Calculated properties

With r2SCAN on r2SCAN+rVV10 geometries, we obtain for the reaction Ge-Se + CH3OH → Ge-OCH3 + H-Se of one molecule with one Ge-Se bond in amorphous GeSe (at one 2.41 Å bond picked for a low transition state and for a low product, with the attacked Ge bonded to 1 Se and 3 Ge, and the leaving Se to 2 Ge at an angle of 113° to the bond) (remark: not checked against measurements; a learned potential made the glass) a relative energy ΔE of the reactant complex (free gas + empty glass = 0) of -0.38 eV.
Calculations on gaseous La(SH) (name: (sulfanyl)lanthanum) with binary-encounter-Bethe (BEB) theory on G0W0 levels//ωB97X-D3(BJ) (remark: not checked against measurements; spin-contaminated) yield a total electron-impact ionization cross section at 50 eV of 13.3 Å², a total electron-impact ionization cross section at 70 eV of 12.7 Å², a total electron-impact ionization cross section at 100 eV of 11.4 Å², a total electron-impact ionization cross section at 200 eV of 8.10 Å², a total electron-impact ionization cross section at 500 eV of 4.40 Å² and a total electron-impact ionization cross section at 1000 eV of 2.58 Å².
With HSE06 on r2SCAN+rVV10 geometries, we obtain for polar orthorhombic (Pca21) HfO2 with Be on 3.12% of the cation sites and compensating vacancies on 1.56% of the O sites ((111) film at 0% biaxial strain, one quasi-random Hf31BeO63 cell, uniform polarization reversal with the polar and spacer layers swapping roles) (remark: not checked against measurements; may be too low, as this method's own top may lie elsewhere; another path to the same state is lower) a transition-state energy for polarization switching, relative to the initial polar state of 63.5 meV per formula unit.
With HSE06 (partly with r2SCAN force constants) + T-matrix and Boltzmann transport, we obtain for a Ni atom occupying a Hf lattice site (NiHf) in monoclinic hafnium dioxide (P2_1/c, #14) (charge -2, 2 unpaired electrons, no free-carrier scattering, averaged over directions) (remark: the same calculation in r2SCAN missed its lab check on dopants that give free carriers; the defect's scattering is probably a little low; leaves out scattering by the defect's spin or reorientation; the host's anharmonic force constants fit less well than usual) a lattice heat conductivity for 1 × 10¹⁷ defects per cubic centimetre at 300 K of 13.1 W/(m·K), a lattice component of the thermal conductivity at 300 K with 1 × 10¹⁸ defects per cm³ of 13.0 W/(m·K), a lattice thermal conductivity (LTC) with 1 × 10^19 defects/cm^3 at T = 300 K of 12.8 W/(m·K), a lattice thermal conductivity at 300 K for a defect concentration of 1 × 10²⁰ cm⁻³ of 11.2 W/(m·K) and a κ_lat(300 K) at a defect concentration of 1×10²¹ cm⁻³ of 6.43 W/(m·K).
Calculations on a Si vacancy near the interface of SiO2 on 4H-SiC(1-100) (5.5 Å into the 4H-SiC from interface 1, at a site bonded to 4 C) with TASK (remark: one site in one model; the same calculation in HSE06 missed its lab check) yield an effective Hubbard correlation energy U of the defect at charge -2 of 0.51 eV and an effective Hubbard correlation energy U of the defect at charge -3 of 0.45 eV.
Calculations on the loss of one H atom from adsorbed CH3OH to the Mo(110) surface, leaving CH2OH* and H*, at a CO precoverage of 12.5 per nm² (1.12 nm² cell) with rev-vdW-DF2 (remark: not checked against measurements) yield a ΔE_rxn (species adsorbed separately) of 0.32 eV.
With binary-encounter-Bethe (BEB) theory on G0W0 levels//ωB97X-D3(BJ), we obtain for gaseous GaHEt2 (name: diethylhydridogallium) (remark: not checked against measurements) a Maxwell-averaged electron ionisation rate coefficient ⟨σv⟩ at Te = 2 eV of 4e-16 m³/s, a Maxwell-averaged electron ionisation rate coefficient ⟨σv⟩ at Te = 3 eV of 3.3e-15 m³/s, a Maxwell-averaged electron ionisation rate coefficient ⟨σv⟩ at Te = 5 eV of 2.2e-14 m³/s and a Maxwell-averaged electron ionisation rate coefficient ⟨σv⟩ at Te = 10 eV of 1.1e-13 m³/s.
With DFT-r2SCAN, we obtain for a Cr atom occupying a C lattice site (CrC) in 3C-silicon carbide (charge +2, 2 unpaired electrons, Cr relaxed off the site, like an interstitial beside a vacancy) (remark: rough, as a distortion around the defect is nearly unstable; the force constants are rough) a longitudinal spring constant between chromium and its nearest carbon atom among the neighbors of its relaxed and initial positions of 7.7 eV/Å², a spring constant for stretching between chromium and each of the 2nd through 3rd closest carbon atoms adjacent to it or to its initial position of 7.4 eV/Å², a spring constant for stretching between chromium and each of the 3 closest silicon atoms adjacent to it or to its initial position of 12.8 eV/Å² and a radial force constant for the 4th shortest Cr–Si contact (counting Si atoms neighbouring Cr or its unrelaxed site) of -1.6 eV/Å².